First-principles data

Within HSE12, MnRu intermetallic (space group Pm-3m) (remark: doubtful) is found to have a calculated band gap of 0.00 eV.
Within HSEsol, Mn2MoN (manganese molybdenum nitride) (space group P-6m2) is found to have a calculated band gap of 0.00 eV.
BaFSbTe2 (space group C2/m) was studied in LDA, where its calculated band gap equals 0.47 eV.
Within MS1, V6RuCo intermetallic (space group Pm-3) (+1% uniaxial strain along [001]) is found to have a calculated band gap of 0.00 eV.
Ga2AlN2Sb (space group P63mc) was studied in vdW-DF-cx, where its calculated band gap equals 0.00 eV.
Within r2SCAN, Hf3RhNi2Al3 intermetallic (space group P-62m) is found to have a calculated band gap of 0.00 eV.
Within r2SCAN, Mn5ZnGa4 (space group P4/mmm) is found to have a calculated band gap of 0.00 eV.
Within HSE12, Rh2Sn3Pb intermetallic (space group Fmm2) is found to have a calculated band gap of 0.00 eV.
Within vdW-DF-cx, Ge3HgPb2Te6 (space group C2/m) is found to have a calculated band gap of 0.00 eV.
Within LDA, fluorite-type CoSi2 is found to have a calculated band gap of 0.00 eV.
Ca5Au4Mg intermetallic (space group P4/mmm) (-1.2% uniaxial strain along [001]) was studied in HSE06, where its calculated band gap equals 0.00 eV.
Within HSE06, Mo2As3 (molybdenum arsenide) (space group C2/m) is found to have a calculated band gap of 0.00 eV.
Within rMS-RPBEl, ZrSnMoO6 (zirconium tin molybdenum oxide) (space group Cm) is found to have a calculated band gap of 0.00 eV.
Within HSE06, Mo3Co2NiSi3 (molybdenum cobalt nickel silicide) (space group P3m1) (+2% uniaxial strain along [1-100], other dimensions held) is found to have a calculated band gap of 0.00 eV.
KLiMoO4 (potassium lithium molybdenum oxide) (space group I-4) (on the lattice of KLiCrO4) was studied in HSE03, where its calculated band gap equals 5.94 eV.
Within M06-HF, La4PtO8 (lanthanum platinum oxide) (space group Cmmm) (at 6 GPa) is found to have a calculated band gap of 9.87 eV.
Within GW (G0W0@HSE06), Mg2AgAlTe4 (magnesium silver aluminum telluride) (space group I-42m) (-1.5% biaxial strain in the (100) plane) is found to have a calculated band gap of 3.19 eV.
Within LDA, CO2 (space group Pbcn) (at 3 GPa) is found to have a calculated band gap of 6.61 eV.
C7H5Br2NO2 (space group P-1) (-3% uniaxial strain along [001], other dimensions held) was studied in OFR2, where its calculated band gap equals 2.70 eV.
Within SCAN+rVV10, As5B6Sb (space group Cm) (-1% biaxial strain in the (001) plane) is found to have a calculated band gap of 0.92 eV.
Within HSE06, CdZrF6 (cadmium zirconium fluoride) (space group P-31c) is found to have a calculated band gap of 8.09 eV.
Within HSE06, C2Hf3N3W2 (space group R3m) is found to have a calculated band gap of 0.00 eV.
Within HSE06, Ba4Ta2O9 (space group P63/m) (at 8 GPa) is found to have a calculated band gap of 5.38 eV.
Within PBEsol, AuCu2GaS4 (gold copper gallium sulfide) (space group C2) is found to have a calculated band gap of 0.00 eV.